r2SCAN gives the (010) surface of La2Sc2O5 in Imma (remark: on the ScO side of (010), next to Sc) a DFT-r2SCAN reaction barrier for CH$_{4}$ dissociation from the adsorbed molecular precursor of 0.75 eV, a dissociative adsorption barrier of gas-phase CH$_{4}$ (r2SCAN) of 0.531 eV, a r2SCAN energy of CH$_{4}$ fragments coadsorbed on neighboring sites of -1.26 eV and a transition-state energy E$_{TS}$ for dissociative adsorption of CH$_{4}$ (r²SCAN) of 0.53 eV. r2SCAN gives a (001)-oriented surface of GaLiZn$_{2}$ in Pmmn (remark: on (001), C next to Li, H to Li and Zn) a DFT-r2SCAN reaction barrier for CH$_{4}$ dissociation from the adsorbed molecular precursor of 2.26 eV, a dissociative adsorption barrier of gas-phase CH$_{4}$ (r2SCAN) of 2.156 eV and a transition-state energy E$_{TS}$ for dissociative adsorption of CH$_{4}$ (r²SCAN) of 2.16 eV. r2SCAN predicts that a (10$\bar{1}$1)-oriented surface of Pd$_{2}$Y$_{3}$ in R$\bar{3}$ (remark: on (10−11), next to Y) has a DFT-r2SCAN reaction barrier for CH$_{4}$ dissociation from the adsorbed molecular precursor of 0.91 eV, a dissociative adsorption barrier of gas-phase CH$_{4}$ (r2SCAN) of 0.712 eV and a r2SCAN energy of CH$_{4}$ fragments coadsorbed on neighboring sites of -1.30 eV. r2SCAN gives a (100)-oriented surface of BaGe$_{2}$Li$_{3}$ in C2/m (remark: on (100), C next to Ba, H to Ba and Ge) a DFT-r2SCAN reaction barrier for CH$_{4}$ dissociation from the adsorbed molecular precursor of 1.11 eV, a dissociative adsorption barrier of gas-phase CH$_{4}$ (r2SCAN) of 0.986 eV and a transition-state energy E$_{TS}$ for dissociative adsorption of CH$_{4}$ (r²SCAN) of 0.99 eV. r2SCAN predicts that a (10$\bar{1}$1)-oriented surface of Mo$_{6}$PbS$_{8}$ Chevrel phase (remark: on (10−11), C next to Mo, H to Mo and S) has a DFT-r2SCAN reaction barrier for CH$_{4}$ dissociation from the adsorbed molecular precursor of 1.45 eV, a dissociative adsorption barrier of gas-phase CH$_{4}$ (r2SCAN) of 1.231 eV and a transition-state energy E$_{TS}$ for dissociative adsorption of CH$_{4}$ (r²SCAN) of 1.23 eV. r2SCAN gives a (11$\bar{2}$0)-oriented surface of As$_{4}$Ga$_{4}$SZn in R3m (remark: on (11−20), C next to Ga, H to As) a DFT-r2SCAN reaction barrier for CH$_{4}$ dissociation from the adsorbed molecular precursor of 1.73 eV, a dissociative adsorption barrier of gas-phase CH$_{4}$ (r2SCAN) of 1.649 eV, a r2SCAN energy of CH$_{4}$ fragments coadsorbed on neighboring sites of 0.23 eV and a transition-state energy E$_{TS}$ for dissociative adsorption of CH$_{4}$ (r²SCAN) of 1.65 eV. r2SCAN gives a (110)-oriented surface of CsSnTl$_{3}$ in Cmcm (remark: on (110), C next to Cs and Tl, H to Cs, Sn and Tl) a DFT-r2SCAN reaction barrier for CH$_{4}$ dissociation from the adsorbed molecular precursor of 2.41 eV, a dissociative adsorption barrier of gas-phase CH$_{4}$ (r2SCAN) of 2.329 eV, a r2SCAN energy of CH$_{4}$ fragments coadsorbed on neighboring sites of 1.65 eV and a transition-state energy E$_{TS}$ for dissociative adsorption of CH$_{4}$ (r²SCAN) of 2.33 eV. r2SCAN gives a (010)-oriented surface of AsCu$_{3}$SSe$_{3}$ in Cm (remark: on (010), nearest to Se) a DFT-r2SCAN reaction barrier for CH$_{4}$ dissociation from the adsorbed molecular precursor of 2.01 eV, a dissociative adsorption barrier of gas-phase CH$_{4}$ (r2SCAN) of 1.932 eV and a transition-state energy E$_{TS}$ for dissociative adsorption of CH$_{4}$ (r²SCAN) of 1.93 eV. r2SCAN predicts that a (10$\bar{1}$4)-oriented surface of ordered Hf$_{0.5}$Ti$_{0.5}$C in R$\bar{3}$m (remark: on (10−14), C next to Hf, H to C and Hf) has a DFT-r2SCAN reaction barrier for CH$_{4}$ dissociation from the adsorbed molecular precursor of 1.21 eV, a dissociative adsorption barrier of gas-phase CH$_{4}$ (r2SCAN) of 1.08 eV and a transition-state energy E$_{TS}$ for dissociative adsorption of CH$_{4}$ (r²SCAN) of 1.08 eV. r2SCAN predicts that a (102)-oriented surface of MgPt$_{2}$Ti in P4/mmm (remark: on (102), C next to Ti, H to Pt and Ti) has a DFT-r2SCAN reaction barrier for CH$_{4}$ dissociation from the adsorbed molecular precursor of 0.61 eV, a dissociative adsorption barrier of gas-phase CH$_{4}$ (r2SCAN) of 0.368 eV and a transition-state energy E$_{TS}$ for dissociative adsorption of CH$_{4}$ (r²SCAN) of 0.37 eV. r2SCAN gives the (010) surface of CsGaS2-mC16 in C2/c (remark: on (010), C next to Cs and Ga, H to Cs and S) a DFT-r2SCAN reaction barrier for CH$_{4}$ dissociation from the adsorbed molecular precursor of 3.10 eV, a dissociative adsorption barrier of gas-phase CH$_{4}$ (r2SCAN) of 3.015 eV and a transition-state energy E$_{TS}$ for dissociative adsorption of CH$_{4}$ (r²SCAN) of 3.02 eV. r2SCAN gives a (001)-oriented surface of Fe$_{2}$Si$_{2}$Zr in I4/mmm (remark: on the Zr side of (001), next to Zr) a DFT-r2SCAN reaction barrier for CH$_{4}$ dissociation from the adsorbed molecular precursor of 1.07 eV, a dissociative adsorption barrier of gas-phase CH$_{4}$ (r2SCAN) of 0.87 eV, a r2SCAN energy of CH$_{4}$ fragments coadsorbed on neighboring sites of -0.01 eV and a transition-state energy E$_{TS}$ for dissociative adsorption of CH$_{4}$ (r²SCAN) of 0.87 eV. r2SCAN gives the (001) surface of Li6Nb2O7 in P-1 (remark: on (001), C next to Li, H to O) a DFT-r2SCAN reaction barrier for CH$_{4}$ dissociation from the adsorbed molecular precursor of 1.45 eV, a dissociative adsorption barrier of gas-phase CH$_{4}$ (r2SCAN) of 1.276 eV, a r2SCAN energy of CH$_{4}$ fragments coadsorbed on neighboring sites of 1.19 eV and a transition-state energy E$_{TS}$ for dissociative adsorption of CH$_{4}$ (r²SCAN) of 1.28 eV. r2SCAN gives a (111)-oriented surface of Nb$_{3}$Ni in Pm$\bar{3}$n (remark: on (111), next to Nb) a DFT-r2SCAN reaction barrier for CH$_{4}$ dissociation from the adsorbed molecular precursor of 0.51 eV, a dissociative adsorption barrier of gas-phase CH$_{4}$ (r2SCAN) of 0.25 eV, a r2SCAN energy of CH$_{4}$ fragments coadsorbed on neighboring sites of -0.85 eV and a transition-state energy E$_{TS}$ for dissociative adsorption of CH$_{4}$ (r²SCAN) of 0.25 eV. r2SCAN predicts that the (001) surface of Y2Ir in Pnma (remark: on (001), C next to Y, H to Ir and Y) has a DFT-r2SCAN reaction barrier for CH$_{4}$ dissociation from the adsorbed molecular precursor of 0.91 eV, a dissociative adsorption barrier of gas-phase CH$_{4}$ (r2SCAN) of 0.765 eV and a transition-state energy E$_{TS}$ for dissociative adsorption of CH$_{4}$ (r²SCAN) of 0.76 eV. r2SCAN gives a (310)-oriented surface of Al$_{2}$Cu$_{4}$Sr in I4/mcm (remark: on (310), C next to Sr, H to Al and Sr) a DFT-r2SCAN reaction barrier for CH$_{4}$ dissociation from the adsorbed molecular precursor of 1.05 eV, a dissociative adsorption barrier of gas-phase CH$_{4}$ (r2SCAN) of 0.867 eV and a transition-state energy E$_{TS}$ for dissociative adsorption of CH$_{4}$ (r²SCAN) of 0.87 eV. r2SCAN gives the (111) surface of Nd2Ir2O7 in Fd-3m (remark: on the first side of (111), C next to Ir, H to Ir and O) a DFT-r2SCAN reaction barrier for CH$_{4}$ dissociation from the adsorbed molecular precursor of 0.80 eV, a dissociative adsorption barrier of gas-phase CH$_{4}$ (r2SCAN) of 0.539 eV and a transition-state energy E$_{TS}$ for dissociative adsorption of CH$_{4}$ (r²SCAN) of 0.54 eV. r2SCAN gives a (112)-oriented surface of AuMgZn$_{2}$ in I4/mmm (remark: on (112), C next to Mg, H to Mg and Zn) a DFT-r2SCAN reaction barrier for CH$_{4}$ dissociation from the adsorbed molecular precursor of 1.95 eV, a dissociative adsorption barrier of gas-phase CH$_{4}$ (r2SCAN) of 1.878 eV and a transition-state energy E$_{TS}$ for dissociative adsorption of CH$_{4}$ (r²SCAN) of 1.88 eV. r2SCAN predicts that the (0001) surface of LiPr2Zn16 in R3m (remark: on the PrZn3 side of (0001), C next to Pr, H to Pr and Zn) has a DFT-r2SCAN reaction barrier for CH$_{4}$ dissociation from the adsorbed molecular precursor of 1.56 eV, a dissociative adsorption barrier of gas-phase CH$_{4}$ (r2SCAN) of 1.309 eV, a r2SCAN energy of CH$_{4}$ fragments coadsorbed on neighboring sites of 0.89 eV and a transition-state energy E$_{TS}$ for dissociative adsorption of CH$_{4}$ (r²SCAN) of 1.31 eV. r2SCAN predicts that a (001)-oriented surface of beta-CdP$_{2}$ in P4$_{3}$2$_{1}$2 (remark: on (001), C next to Cd, H to Cd and P) has a DFT-r2SCAN reaction barrier for CH$_{4}$ dissociation from the adsorbed molecular precursor of 2.05 eV, a dissociative adsorption barrier of gas-phase CH$_{4}$ (r2SCAN) of 1.927 eV and a transition-state energy E$_{TS}$ for dissociative adsorption of CH$_{4}$ (r²SCAN) of 1.93 eV. r2SCAN gives a (010)-oriented surface of AgCd$_{2}$InS$_{4}$ in Cm (remark: on (010), C next to In, H to S) a DFT-r2SCAN reaction barrier for CH$_{4}$ dissociation from the adsorbed molecular precursor of 1.49 eV, a dissociative adsorption barrier of gas-phase CH$_{4}$ (r2SCAN) of 1.342 eV, a r2SCAN energy of CH$_{4}$ fragments coadsorbed on neighboring sites of 0.53 eV and a transition-state energy E$_{TS}$ for dissociative adsorption of CH$_{4}$ (r²SCAN) of 1.34 eV. r2SCAN predicts that a (111)-oriented surface of In$_{7}$Pu in Fm$\bar{3}$m (remark: on the PuIn3 side of (111), C next to Pu, H to In and Pu) has a DFT-r2SCAN reaction barrier for CH$_{4}$ dissociation from the adsorbed molecular precursor of 1.47 eV, a dissociative adsorption barrier of gas-phase CH$_{4}$ (r2SCAN) of 1.194 eV, a r2SCAN energy of CH$_{4}$ fragments coadsorbed on neighboring sites of 0.68 eV and a transition-state energy E$_{TS}$ for dissociative adsorption of CH$_{4}$ (r²SCAN) of 1.19 eV. r2SCAN predicts that a (210)-oriented surface of CuGeHf in Pnma (remark: on (210), C next to Hf, H to Ge and Hf) has a DFT-r2SCAN reaction barrier for CH$_{4}$ dissociation from the adsorbed molecular precursor of 1.05 eV, a dissociative adsorption barrier of gas-phase CH$_{4}$ (r2SCAN) of 0.732 eV and a transition-state energy E$_{TS}$ for dissociative adsorption of CH$_{4}$ (r²SCAN) of 0.73 eV. r2SCAN gives a (110)-oriented surface of Mg$_{24}$Y$_{5}$ in I$\bar{4}$3m (remark: on (110), next to Y) a DFT-r2SCAN reaction barrier for CH$_{4}$ dissociation from the adsorbed molecular precursor of 0.96 eV, a dissociative adsorption barrier of gas-phase CH$_{4}$ (r2SCAN) of 0.729 eV and a transition-state energy E$_{TS}$ for dissociative adsorption of CH$_{4}$ (r²SCAN) of 0.73 eV. r2SCAN gives a (001)-oriented surface of Al$_{2}$BFe$_{2}$La in P4/mmm (remark: on (001), next to La) a DFT-r2SCAN reaction barrier for CH$_{4}$ dissociation from the adsorbed molecular precursor of 0.65 eV, a dissociative adsorption barrier of gas-phase CH$_{4}$ (r2SCAN) of 0.469 eV and a transition-state energy E$_{TS}$ for dissociative adsorption of CH$_{4}$ (r²SCAN) of 0.47 eV. r2SCAN predicts that a (110)-oriented surface of NiO$_{2}$Rb$_{2}$ in I4/mmm (remark: on (110), C next to Ni, H to Ni, O and Rb) has a DFT-r2SCAN reaction barrier for CH$_{4}$ dissociation from the adsorbed molecular precursor of 1.70 eV, a dissociative adsorption barrier of gas-phase CH$_{4}$ (r2SCAN) of 1.58 eV and a transition-state energy E$_{TS}$ for dissociative adsorption of CH$_{4}$ (r²SCAN) of 1.58 eV. r2SCAN gives a (10$\bar{1}$)-oriented surface of CoK$_{2}$O$_{2}$ in P2$_{1}$/c (remark: on (10−1), C next to Co, H to Co and O) a DFT-r2SCAN reaction barrier for CH$_{4}$ dissociation from the adsorbed molecular precursor of 1.44 eV, a dissociative adsorption barrier of gas-phase CH$_{4}$ (r2SCAN) of 1.309 eV and a transition-state energy E$_{TS}$ for dissociative adsorption of CH$_{4}$ (r²SCAN) of 1.31 eV. r2SCAN predicts that the (0001) surface of Sr9Ge5 in P63/m (remark: on (0001), C next to Sr, H to Ge and Sr) has a DFT-r2SCAN reaction barrier for CH$_{4}$ dissociation from the adsorbed molecular precursor of 0.98 eV, a dissociative adsorption barrier of gas-phase CH$_{4}$ (r2SCAN) of 0.852 eV and a transition-state energy E$_{TS}$ for dissociative adsorption of CH$_{4}$ (r²SCAN) of 0.85 eV. r2SCAN predicts that a (001)-oriented surface of RhTi$_{5}$ in P4/mmm (remark: on the first side of (001), next to Ti) has a DFT-r2SCAN reaction barrier for CH$_{4}$ dissociation from the adsorbed molecular precursor of 0.66 eV, a dissociative adsorption barrier of gas-phase CH$_{4}$ (r2SCAN) of 0.54 eV, a r2SCAN energy of CH$_{4}$ fragments coadsorbed on neighboring sites of -0.85 eV and a transition-state energy E$_{TS}$ for dissociative adsorption of CH$_{4}$ (r²SCAN) of 0.54 eV. r2SCAN gives a (011)-oriented surface of Cu$_{4}$Dy$_{3}$Sn$_{4}$ in Immm (remark: on (011), C next to Dy, H to Dy and Sn) a DFT-r2SCAN reaction barrier for CH$_{4}$ dissociation from the adsorbed molecular precursor of 1.51 eV, a dissociative adsorption barrier of gas-phase CH$_{4}$ (r2SCAN) of 1.198 eV, a r2SCAN energy of CH$_{4}$ fragments coadsorbed on neighboring sites of 0.89 eV and a transition-state energy E$_{TS}$ for dissociative adsorption of CH$_{4}$ (r²SCAN) of 1.20 eV. r2SCAN gives a (10$\bar{1}$)-oriented surface of AlRb$_{6}$Sb$_{3}$ in P2$_{1}$/m (remark: on (10−1), C next to Rb, H to Rb and Sb) a DFT-r2SCAN reaction barrier for CH$_{4}$ dissociation from the adsorbed molecular precursor of 1.79 eV, a dissociative adsorption barrier of gas-phase CH$_{4}$ (r2SCAN) of 1.693 eV and a transition-state energy E$_{TS}$ for dissociative adsorption of CH$_{4}$ (r²SCAN) of 1.69 eV. r2SCAN predicts that a (111)-oriented surface of Mg$_{3}$Ni$_{2}$Ti in Fd$\bar{3}$m (remark: on (111), next to Ti) has a DFT-r2SCAN reaction barrier for CH$_{4}$ dissociation from the adsorbed molecular precursor of 0.57 eV, a dissociative adsorption barrier of gas-phase CH$_{4}$ (r2SCAN) of 0.357 eV and a transition-state energy E$_{TS}$ for dissociative adsorption of CH$_{4}$ (r²SCAN) of 0.36 eV.